Calculated properties

Task: estimate the r2SCAN+rVV10 result for La8SnSb3Te4 (R-3m).
Answer: electronic density of states at the Fermi level N(EF) 0.42 per eV per atom

Q: What does r2SCAN meta-GGA give for Ag2 Al1 Pd8 (C2/m)?
A: The Bader partial charge averaged over Pd sites is -0.26 e, the Bader partial charge averaged over Ag sites is 0.12 e and the Bader partial charge averaged over Al sites is 1.82 e.

Task: estimate the r2SCAN meta-GGA result for Al2 Pd2 Zn1 (P-3m1).
Answer: formation energy -0.7 eV atom⁻¹

Task: estimate the r2SCAN+rVV10 result for Al2 As4 Ba1 Sr2 (C2/m).
Answer: elastic constant C11 81.7 GPa, elastic constant C12 26.8 GPa, elastic constant C13 31.6 GPa, elastic constant C22 94.7 GPa, elastic constant C23 13.3 GPa and elastic constant C33 35.7 GPa